| compound | symmetry | theory | result |
|---|---|---|---|
| Sn<sub>2</sub>Mg<sub>3</sub>CuS<sub>8</sub> | Imm2 | r²SCAN | average Bader volume per Cu atom 14.7 Å³; average Bader volume per Mg atom 5.8 Å³; average Bader volume per Sn atom 14.7 Å³; average Bader volume per S atom 28.7 Å³ |
| ordered TlBr<sub>0.25</sub>Cl<sub>0.75</sub> | Pmmm | r2SCAN+rVV10 | average Bader volume per Tl atom 27.7 Å³; average Bader volume per Br atom 31.1 Å³; average Bader volume per Cl atom 27.8 Å³ |